Nb3Ta on amorphous ZrO2 / r2SCAN with HSE06 band edges (remark: a learned potential made the glass; doubtful) / hole barrier height 3.982 eV
a-SiO₂/largely crystalline HfO₂ stack with a dipole layer of 75% Pm/25% Pb oxide / r2SCAN with HSE06's opening (remark: a learned potential made the glass; 4f levels left out) / theoretical slab bandgap 4.545 eV
ZrRuSi on ZnO(10-10) / DFT-r2SCAN / interfacial energy γ -0.85 J m-2
P21/m TaS3(10-1) on Ibam Ba2ZnSb2(010) / r2SCAN+rVV10 (remark: this method failed a lab check: work of separation) / work of separation 0.58 J m-2
Te(10-10) (P3₁21) on a MoTe₂(0001) (P6₃/mmc) substrate / r2SCAN+rVV10 / work of separation 0.29 J m-2 / minimum atom–atom distance between film and substrate 3.54 angstrom / interface dipole 0.07 eV
Fd-3m MgCu2(111) on P-3m1 CaMg2As2(0001) / r2SCAN+rVV10 (remark: this method failed a lab check: work of separation) / work of separation 1.36 J m-2
Au(001) deposited on MgO(110) / r2SCAN+rVV10 with HSE06 band edges / electron barrier height 3.83 eV
GaP(110) covered by NiGe / DFT-r2SCAN / interfacial energy γ 1.17 J m-2
Rh(111) deposited on CaCO₃(10−14) / r2SCAN+rVV10 (remark: this method failed a lab check: a work of adhesion's change between two substrates) / work of separation 0.81 J m-2 / effective work of adhesion min(W_sep, 2γ_metal) 0.81 J m-2 / contact angle (CA) 134 deg
Cmc21 Si2N2O(110) on P42/mnm SnO2(100) / r2SCAN+rVV10 with HSE06 band edges / valence band lineup (film measured from the substrate) 0.96 eV / conduction band lineup (film measured from the substrate) 4.75 eV
C49-TiSi₂(021)/Si(110):In_Si, interface site, 1.19 × 10¹⁴ atoms per square centimeter / DFT-HSE06 (remark: a lone dopant may differ; an idealized interface; the same calculation in r2SCAN failed its lab check) / change in n-type Schottky barrier height (doped − undoped) -0.12 eV
α-Ga₂O₃(0001) covered by LaNi₅ / r2SCAN with HSE06 band edges (remark: this method failed its lab check) / electron barrier height 0.91 eV / hole barrier height 3.71 eV
amorphous SiO2/largely crystalline HfO2 with an oxide layer of 75% P and 25% In / DFT-r2SCAN (remark: a learned potential made the glass) / threshold voltage shift ΔV_th -0.354 V / additional thickness 3.529 angstrom / formation energy E_f per cation (crystalline oxide reference) -0.632 eV
Th(100) (Fm-3m) on a BN(0001) (P6₃/mmc) substrate / r2SCAN+rVV10 / minimum atom–atom distance between film and substrate 3.62 angstrom / interface dipole 1.32 eV
Ca₂SnO₄(101) (Pbam) covered by TiIr₃(110) (Pm-3m) / r2SCAN+rVV10 with HSE06 band edges (remark: this method failed a lab check: a barrier's change between two metals on one substrate) / electron barrier height 1.78 eV / hole barrier height 2.69 eV
GaN(0001) covered by TaRu / r2SCAN with HSE06 band edges (remark: this method failed its lab check) / electron barrier height 0.81 eV / hole barrier height 2.34 eV
Sc substituting for Al, Ga or In at the In₀.₅Al₀.₅As/In₀.₅Ga₀.₅As(001) interface, 0.72 × 10¹⁴ atoms per square centimeter / DFT-r2SCAN / bulk-to-interface segregation energy ΔE_seg (In₀.₅Ga₀.₅As bulk reference) -0.02 eV / bulk-to-interface segregation energy ΔE_seg (In₀.₅Al₀.₅As bulk reference) -0.03 eV / change in the band offsets of In₀.₅Al₀.₅As relative to In₀.₅Ga₀.₅As 0.01 eV
Bi(01-15) (R-3m) on a Pb₂ZrTiO₆(110) (I4mm) [perovskite (100)] substrate / r2SCAN+rVV10 / minimum atom–atom distance between film and substrate 3.08 angstrom / interface dipole 0.01 eV
MgF₂(110) (P4₂/mnm) on an Au(100) (Fm-3m) substrate / r2SCAN+rVV10 (remark: this method missed its lab check) / electronic contribution to the film's out-of-plane dielectric constant 1.96
TaB₂(10-12) (P6/mmm) on a CuAlS₂(110) (I-42d) substrate / r2SCAN+rVV10 / minimum atom–atom distance between film and substrate 2.06 angstrom / interface dipole -0.53 eV
Cmcm HfSi2(010) on P3121 GeO2(10-11) / r2SCAN+rVV10 / minimum atom–atom distance between film and substrate 2.14 angstrom
ZnSe₀.₈₇₅S₀.₁₂₅/Cd₀.₅₆₂₅Zn₀.₄₃₇₅S heterostructure on ZnSe(110) / HSE06+SOC / conduction band lineup (second layer measured from the first layer) -0.412 eV / valence band lineup (first layer measured from the second layer) 0.576 eV / theoretical E_g(first layer) 2.343 eV / theoretical E_g(second layer) 2.507 eV
RbHoO₂(0001) (R-3m) covered by Ta₂C(0001) (P-3m1) / r2SCAN+rVV10 with HSE06 band edges (remark: this method failed a lab check: a barrier's change between two metals on one substrate; 4f levels left out) / electron barrier height 4.33 eV / hole barrier height 0.73 eV
HfGeTe₄(010) (Cmc2₁) covered by Co₂MnGe(110) (Fm-3m) / r2SCAN+rVV10 with HSE06 band edges (remark: this method failed a lab check: a barrier's change between two metals on one substrate) / electron barrier height 0.78 eV / hole barrier height -0.12 eV
Pd(001) on Mo2C(101) (ζ-Fe2N structure) / r2SCAN+rVV10 / metal–substrate distance 1.75 angstrom
Pt₃Si(10-1) (C2/m) on a Cu₁₅Si₄(110) (I-43d) substrate / r2SCAN+rVV10 / work of separation 3.19 J m-2 / minimum atom–atom distance between film and substrate 2.35 angstrom / Φ(film) − Φ(substrate) 0.78 eV
HfO₂(111) (Fm-3m) (distorted by relaxation) on an Ir(111) (Fm-3m) substrate / r2SCAN+rVV10 (remark: it rests on a soft mode; an idealized interface; this method failed its lab check) / inverse interfacial capacitance density including ionic relaxation 0.7 m²/F / static EOT adder with relaxed ions 0.2 angstrom
SrSn0.5Hf0.5O3/PbTi0.75Zr0.25O3 heterostructure on PbTi0.75Zr0.25O3(001) / a dielectric-dependent hybrid+SOC (remark: this method failed a lab check: barrier for electrons) / conduction band lineup (second layer measured from the first layer) -2.769 eV
In₀.₁₈₇₅Al₀.₈₁₂₅As₀.₁₂₅Sb₀.₈₇₅/InAs heterostructure on InAs(001) / HSE06+SOC / conduction band lineup (second layer measured from the first layer) -1.366 eV / valence band lineup (first layer measured from the second layer) 0.293 eV / theoretical E_g(first layer) 1.372 eV / theoretical E_g(second layer) 0.300 eV
MoSe₂(0001) (P6₃/mmc) covered by Bi(0001) (R-3m) / r2SCAN+rVV10 with HSE06 band edges (remark: this method failed a lab check: a barrier's change between two metals on one substrate) / electron barrier height 0.28 eV / hole barrier height 1.12 eV
Ge(001) covered by ScB₂ / DFT-r2SCAN / interfacial energy γ 1.58 J m-2
GaAs(001) covered by Nb₄N₅ / r2SCAN with HSE06 band edges (remark: this method failed its lab check) / electron barrier height 0.56 eV / hole barrier height 0.67 eV